Computed values

r2SCAN+D3(BJ) predicts that N_O in YAgPd₆O₈ (Pm-3, no. 200) (substitution level 1/16) (remark: doubtful: the moment doesn't fit the electron count, so bands are partly filled on this k-mesh) has a net magnetic moment of the simulation cell (spin only) of 1.182 Bohr magnetons and a maximum site-projected spin moment of 0.439 Bohr magnetons.
DFT (PBEsol) gives a (100) film of RuB2 (about 10 Å thick, with Co for the outermost Ru) an average distance from each atom to its closest neighbor of 1.875 Å, a vertical distance between the top and bottom atoms of 8.359 Å and a nearest-neighbor distance between a substituted site and the rest of the film of 1.954 Å.
hybrid DFT (HSE06) gives the (10-10) surface plane of Hf₅MoN₆ (P-62m, no. 189) (film thickness 4.6 Å) (remark: doubtful: it includes the strain energy of another functional's geometry) a surface energy σ of 2.68 J m-2.
MS0 gives the (11-20) surface plane of BaNiCu₂ (R3m, no. 160) (film thickness 10.4 Å) (remark: doubtful: it includes the strain energy of another functional's geometry) a surface energy σ of 0.87 J m-2.
MACE-MPA-0 (machine-learned potential) predicts that La3ScCo4Ge2Si2 (I4mm) (remark: doubtful: it relaxed to a cell whose proportions differ from the given one's by over 8%) has a cell volume per atom of 19.2 Å^3/atom.
PBEsol+SOC predicts that the (100) surface plane of RbGdTe₄ (P4/nbm, no. 125) (film thickness 10.1 Å) has a maximum site-projected spin moment of 6.731 Bohr magnetons and a maximum magnitude of the site-projected orbital moment of 0.108 Bohr magnetons.
hybrid DFT (HSE06) predicts that Co_Nb in Nb₃Ir (Pm-3n, no. 223) (substitution level 1/24) has an energy of substitution of 2.04 eV.
AM05+U predicts that Pt_Ni in SrNi₂F₆ (P-31m, no. 162) (substitution level 1/6) has a net magnetic moment of the simulation cell (spin only) of 8 Bohr magnetons and a maximum site-projected spin moment of 1.853 Bohr magnetons.
DFT (PBEsol) predicts that a neutral Cl vacancy in Rb2OsF2Cl4 (C2/m) (36-atom cell, from the pure elements) has a formation energy of 2.89 eV.
r2SCAN+SOC predicts that Zr₅Sn₃S (P6₃/mcm, no. 193) has a N(E) within ~0.4 eV of E_F of 0.463 states/eV per atom.
PBEsol+DMFT predicts that Cl substituting for O in rhombohedral BiFeO3 (R3c) (1 in 18) has a largest paramagnetic-state d-shell local moment at long times of 4.710 Bohr magnetons and a maximum instantaneous local moment of a d shell of 4.737 Bohr magnetons.
hybrid DFT (HSE06) gives Rb₂MnHgCl₆ (R-3, no. 148) (remark: not the ground state) a cell volume per atom of 27.7 Å^3/atom.
DFT-LDA predicts that Mn_Pt in A15 Cr₃Pt (Pm-3n, no. 223) (substitution level 1/8) (remark: doubtful: it includes the strain energy of another functional's geometry) has an energy of substitution of 0.02 eV.
WC gives the (010) surface of Zn3STe2 (Imm2) (12.4 Å film) an ionization potential of 5.13 eV.
DFT (r2SCAN) predicts that D019 Mn₃Ge has a cell parameter a of 5.445 Å and a lattice constant c of 4.381 Å. Experimentally, it has a = 5.347 Å (D0_19, composition Mn3.4Ge).
SevenNet-l3i5 (machine-learned potential) gives Au₈Sn (I4/mmm, no. 139) a ΔH_f of -0.03 eV per atom.